* gas-phase dissociative electron attachment e⁻ + Te(NEtMe)2 → Te(NEtMe) + NEtMe⁻: B2GP-PLYP-D3(BJ)//ωB97X-D3(BJ) (remark: not checked against measurements) thermochemical threshold energy at 0 K 1.15 eV